{"formula": "WSi2 thermal ALD with alternating WBr5 and SiH2I2 pulses, WBr5 first, on Si-terminated tetragonal WSi2(112)", "case": "doses: 10 Pa for 2 s then 100 Pa for 10 s, with 5 s purges", "xc": "a mean-field microkinetic model on optB88-vdW//rev-vdW-DF2 (worse than guessing on published processes)", "remark": "this model missed its lab check; growth from the precursor alone may be false; some by-products' volatility is assumed; saturation is unsure, as dense layers rebuild the surface; etching; that may be false, as this functional puts deposition too far uphill; the amount may depend on the film's assumed reach; the cycles swing, perhaps falsely, and their mean is taken", "net growth per cycle of silicon at a deposition temperature of 400 °C [atoms/nm²]": -7.0, "net growth per cycle of tungsten at a deposition temperature of 400 °C [atoms/nm²]": -3.5}
{"formula": "TiSi2 thermal ALD (Ti(C6H6)2 → Si2Cl6 → H2) on Si-terminated C54-TiSi2(111)", "case": "doses: 10 Pa for 2 s then 100 Pa for 10 s then 100 Pa for 10 s, with 5 s purges", "xc": "a mean-field microkinetic model on r2SCAN+rVV10//rev-vdW-DF2 (worse than guessing on published processes)", "remark": "this model missed its lab check; the model has no sink for the precursor's carbon, so any that stays limits growth; saturation is unsure, as dense layers rebuild the surface; no growth of TiSi2, with solid SiC favoured; that may be false, as this functional puts deposition too far uphill", "net growth per cycle of silicon at a deposition temperature of 300 °C [atoms/nm²]": 0.090, "net growth per cycle of titanium at a deposition temperature of 300 °C [atoms/nm²]": 0.085}